Computed values

crystal  symmetry  case  method  remark  work function φ [eV]
MoVPtSe6  -  neutral Mo on the Se site (Mo_{Se}) (next to 2 Mo and 1 Pt) in a sheet, 27-site supercell  MS-PBEl  doubtful  5.2
AlCa2Sr  -  (110) film, slab thickness of about 8 Å, indexed in the ordered cell, Ca atoms nearest the surface replaced with Y  r²SCAN  -  3.1
tetragonal Al2ScLa (110) surface  P4/mmm  thickness t = 7.5 Å  HSE  -  3.4
hexagonal InPdPtLa (11-20) surface  P-6m2  thickness t = 4.6 Å  HSE  -  3.4
tetragonal CuAu2Sc3 (110) surface  P4/mmm  thickness t = 4.7 Å  HSE12s  -  3.8
InZnAu4Sr  -  (100) film, thickness ≈ 7 Å, Pt substituted for the outermost Au  r²SCAN  -  3.8
orthorhombic ZnCu2Au (110) surface  Pmmm  thickness t = 17.4 Å  GGA-PBEsol  -  5.0
monoclinic Cr2ScTe4 (010) surface  C2/m  thickness t = 9.9 Å  HSE12s  -  5.0
trigonal NbZrCGe (11-20) surface  P-3m1  thickness t = 6.5 Å  r2SCAN+rVV10  -  3.7
tetragonal Pt2RuSc3 (110) surface  P4/mmm  thickness t = 4.6 Å  HSE  -  3.8
tetragonal Pt2CoHf (100) surface  I4/mmm  thickness t = 7.8 Å  HSE  -  4.5
MoCoNi2  -  (001) film, about 8 Å thick ({0001} on the underlying hexagonal axes)  BEEF-vdW  -  5.3
trigonal Sn4AuPd6Cu (10-10) surface  P-3m1  thickness t = 11.7 Å  HSEsol  -  4.7
tetragonal InPd2Mg3 (110) surface  P4/mmm  thickness t = 8.7 Å  r²SCAN  -  4.0
rhombohedral Fe2LaSi (11-20) surface  R-3m  thickness t = 4.0 Å  HSE  -  3.5
cubic Cu2Ti3O (001) surface  P4_132  thickness t = 5.0 Å  r²SCAN  -  3.9
hexagonal BaSi2 (10-11) surface  P6/mmm  thickness t = 14.5 Å  OFR2  -  3.0
GdCuIn  P-62m  (10-10) surface, 19.2 Å film  GGA-PBEsol  -  3.2
tetragonal CuNi2Ru2 (110) surface  I4/mmm  thickness t = 3.7 Å  GGA-PBEsol  -  5.1
rhombohedral Y2SiSe (10-10) surface  R-3m  thickness t = 3.5 Å  HSE  -  4.0
tetragonal Zr3HfCN3 (110) surface  P4mm  thickness t = 11.4 Å  HISS  -  2.2
Ni4Cu3Al  I4/mmm  (100) surface, 7.2 Å film  N12  -  4.4
trigonal In6PtSr2 (0001) surface  P-3m1  thickness t = 12.6 Å  r2SCAN+SOC  -  4.2
tetragonal PtTa (110) surface  P4/mmm  thickness t = 17.8 Å  LDA  -  4.4